r²SCAN+U predicts that MnTaO$_{2}$F$_{4}$ (P1) has a net spin moment of 0.00 μB/atom. r²SCAN+rVV10 predicts that LaHTe (P-6m2) has an atomic volume of 22.8 Å³/atom. r²SCAN predicts that gamma′-Ni$_{4}$N has an atomic volume of 10.1 Å³/atom. r²SCAN gives Li$_{3}$Sc$_{3}$Pt$_{2}$Sn$_{3}$ (P3m1) a mass per unit volume of 7.51 g cm⁻³ and an E$_{coh}$ of 4.26 eV/atom. r²SCAN predicts that hexagonal Y2O2S (P-3m1) has an ε$_{∞}$ (r2SCAN) of 4.73. G0W0 with spin-orbit coupling predicts that TlInCl$_{2}$ (Pnma) has a calculated bandgap energy of 2.86 eV. r²SCAN gives LuFe$_{2}$Co (R-3m) an E$_{form}$ of -0.14 eV/atom. r²SCAN+U gives CuFeO(AsO$_{4}$) (C2/c) a largest atomic magnetic moment of 4.01 μ_B, a saturation magnetisation μ_0M_s of 0.00 T and a min(E$_{non}$-FM) − E$_{FM}$ of -45 meV per magnetic atom. GGA-PBE predicts that Pd8As (Cmmm) has an atomic volume of 15.9 Å³/atom. r²SCAN predicts that Fe$_{4}$BeB (P4/nbm) has an atomic volume of 9.7 Å³/atom. r²SCAN+rVV10 gives AgMn$_{2}$Se$_{3}$ (Cc) a net spin moment of 1.50 μB/atom. r²SCAN gives SrMoO$_{4}$ (F-43m) a mass per unit volume of 1.88 g cm⁻³, an energy relative to competing phases of 212 meV atom⁻¹ and an E$_{coh}$ of 5.69 eV/atom. As measured, SrMoO4 (scheelite, I41/a) has a density of 4.662 g/cm³.